4H-silicon carbide, Cl–N defect pair (Cl_C–N_C), 4H, charge state -1, S = 1/2, hh configuration on the C sublattice, approx. C1 symmetry | PBEsol on HSE06 geometries | total spin population on the C atoms: 0.32 electrons | total spin population on the Cl atoms: 0.02 electrons | total spin population on the N atoms: 0.00 electrons | total spin population on the Si atoms: 0.66 electrons
reaction Al(C2H5)(Cp)* → Al(Cp)* + C2H5* on Al/Ir-terminated IrAl(110) | harmonic transition-state theory on optB88-vdW//rev-vdW-DF2 (remark: the same calculation in rev-vdW-DF2 missed its lab check on barriers; the barrier may be far too high, as the top wasn't joined to the reactant; no saddle, as the path falls straight to the products) | log10(k_rev/s⁻¹) at 300 °C, per site at unit coverages: 4.6
gas-phase dissociative ionization e⁻ + SbH2(OtBu) → SbH2 + OtBu⁺ (rearranged) + 2 e⁻ | CCSD(T)//ωB97X-D3(BJ) (remark: not checked against measurements) | 0 K thermochemical threshold energy: 8.74 eV
the reaction Ni(CH2CHCH2)2* → Ni(CH2CHCH2)(CH2CHCH)* + H* on Ni-terminated δ-Ni2Si(100) (axes b < a < c) precovered with 2.9 N(CH3)2 per nm², 1.05 nm² cell | r2SCAN+rVV10//rev-vdW-DF2 (remark: the same calculation in rev-vdW-DF2 missed its lab check on clean surfaces' barriers; the layer rearranges into a higher form than its reference, and a lower one may exist; an adsorbed state may be short-lived) | activation energy from the adsorbed reactant: 0.62 eV
amorphous ternary oxide containing indium and zinc in a mole ratio of 5 to 1, In atom (bonded to 6 O; 3.75 Å from the defect) at an O vacancy with one H 2.3 Å away (charge -1; as H on metal; the missing O was bonded to 1 In and 2 Zn; the metals nearest to the vacant site are Zn at 1.5 Å, Zn at 1.6 Å, In at 1.8 Å, In at 3.0 Å and In at 3.7 Å) | HSE06 on r2SCAN geometries (remark: such values missed their lab check, which had only other elements; a learned potential made the glass; it may ionize in a larger cell; metals trap two of the electrons, and in HSE06 such forms are almost never as stable as charge +1) | ¹¹⁵In NQCC (C_Q): 182 MHz
Si vacancy with added H near the interface of pseudomorphic Si0.5Ge0.5 on Si(001), Si side of interface 1, d = 3.4 Å | r2SCAN (remark: one site in one model; not checked against measurements) | E_pass (vs. H2 molecules, E_F at Si0.5Ge0.5 midgap, exothermic if negative): -0.64 eV
anatase TiO2 (I41/amd), Al on Ti's site, net spin 2 μB at charge +1 and 1 μB at charge 0 | DD-r2SCAN (remark: the same atoms are lower as another defect; such values missed their lab check) | ħω_eff, charge state q = +1, along the +1/0 configuration coordinate: 38 meV | lattice relaxation energy in charge state 0, starting from the relaxed structure of charge state +1: 1.41 eV | HR factor, q = 0, starting at the q = +1 geometry: 29 | ħω_eff, charge state q = 0, along the +1/0 configuration coordinate: 43 meV | PL FWHM (0 K, electron capture, initial charge +1): 0.61 eV
amorphous ternary oxide containing indium and gallium in a mole ratio of 3 to 1, O atom (bonded to 4 In; 1.86 Å from the defect) at an O vacancy (charge +2; the missing O was bonded to 3 In and 1 Ga; nearest metals In at 2.0 Å, In at 2.0 Å, Ga at 2.2 Å, In at 2.6 Å and Ga at 3.7 Å) | HSE06 on r2SCAN geometries (remark: such values missed their lab check; a learned potential made the glass) | ¹⁷O quadrupole coupling constant (C_Q): 2.33 MHz
amorphous phase of In-Ga-Zn-O with 1:3:2 cation stoichiometry, random O atom, defectless | r2SCAN with half a core hole (remark: such values missed their lab check; a learned potential made the glass) | mean O K-edge absorption threshold energy over the 4 sites coordinated to 1 Ga and 2 Zn (defined at 0.25 Mb, 1 eV broadening, energy axis calibrated on the measured ZnO peak): 532.23 eV | mean O K-edge absorption threshold energy over the 3 sites coordinated to 1 Ga and 3 Zn (defined at 0.25 Mb, 1 eV broadening, energy axis calibrated on the measured ZnO peak): 532.42 eV | mean O K-edge absorption threshold energy over the 4 sites coordinated to 2 In and 1 Ga (defined at 0.25 Mb, 1 eV broadening, energy axis calibrated on the measured ZnO peak): 531.52 eV | mean O K-edge absorption threshold energy over the 7 sites coordinated to 1 In and 2 Ga (defined at 0.25 Mb, 1 eV broadening, energy axis calibrated on the measured ZnO peak): 532.33 eV | mean O K-edge absorption onset over the 5 sites bonded to 1 In, 1 Ga and 1 Zn (cross-section threshold 0.25 Mb, 1 eV broadening, calibrated to the measured ZnO peak): 531.84 eV | mean O K-edge absorption threshold energy over the 3 sites coordinated to 1 In and 3 Zn (defined at 0.25 Mb, 1 eV broadening, energy axis calibrated on the measured ZnO peak): 531.79 eV
AlN(10-10) surface with every topmost Al capped by one OH and every topmost N by one H, Al atom (bonded to 3 Cl, and to O of the surface) of intact adsorbed AlCl3, adsorbed at an areal density of 1.08/nm² | HSE06 ΔSCF on r2SCAN+rVV10 geometries (remark: its lab check passed, but had no case like this; the surface is metastable, as it has a lower form; its calibration, in a metal, may not carry over; a bond of the surface opens) | Al 2p3/2 core-level binding energy (CLBE, from the surface's pre-adsorption vacuum level, aligned to one measured peak): 78.95 eV
chd adsorbed on Rh(111) precovered with 1.9 (EtCp) per nm², 1.57 nm² cell, chd: 1,3-cyclohexadiene | rev-vdW-DF2 (remark: this method missed its lab check on clean surfaces; the clean surface's cell may differ in width) | adsorption energy difference from the bare surface (positive if weaker): 0.34 eV
cleavage of CH3CCH3* into CH3CCH2* and H* on Al/Cu-terminated η2-CuAl(001) (setting with b shortest and a longest) | harmonic transition-state theory on RPBE//rev-vdW-DF2 | log₁₀ of the forward rate constant k_f (s⁻¹) at 200 °C: 3.5 | log₁₀ of the forward rate constant k_f (s⁻¹) at 300 °C: 5.3 | log₁₀ of the forward rate constant k_f (s⁻¹) at 400 °C: 6.6 | log10(k_rev/s⁻¹) at 300 °C, per site at unit coverages: 6.1
Ga2O3 in the amorphous phase, Ga atom (bonded to 5 O; 4.00 Å from the defect) at an O vacancy (charge +2; the missing O was bonded to 3 Ga; nearest metals Ga at 1.9 Å, Ga at 2.2 Å, Ga at 2.9 Å, Ga at 3.0 Å and Ga at 3.2 Å) | LAK on r2SCAN geometries (remark: such values missed their lab check; a learned potential made the glass; includes a lasting rearrangement of the glass) | C_Q (e²qQ/h) of ⁷¹Ga: 8.4 MHz
amorphous ternary oxide containing indium and gallium in a mole ratio of 2 to 1, O atom (bonded to 3 Ga at 1.83 to 2.22 Å), quenched sample no. 6, free of defects | r2SCAN with semicore states (remark: such values missed their lab check; a learned potential made the glass) | ¹⁷O quadrupole coupling constant (C_Q): 5.22 MHz
Ge(100)-p(2×2) + 6.3 I/nm², adsorbed on the bare buckled-dimer surface, simulation cell with a 1.28 nm² cross-section parallel to the surface | r2SCAN+rVV10 (remark: this method missed its lab check on level shifts) | vacuum level shift relative to the unmodified surface, referenced to the electrostatic potential deep in the slab: 0.63 eV
Cl + SiH(CH3)3 → HCl + SiH(CH2)(CH3)2 (abstraction, gas phase) | PW6B95-D3(BJ)//ωB97X-D3(BJ) | enthalpy change from reactants to products at 298 K: -7.2 kJ/mol